## Q³ α-cristobalite SiO₂(101) surface (4.9 SiOH nm⁻²), band of the O-H stretch of weakly hydrogen-bonded OH bonded to Si (the higher in wavenumber of 2 such; 2 modes per cell) at the reacting site before the step O-H* + SiH3(NiPr2) → O-SiH3* + HNiPr2, computational cell 1.6 nm² in area
PBEsol results
remark: not checked against measurements; rough, from few k-points
infrared intensity (per cell, summed over both in-plane directions): 790 km/mol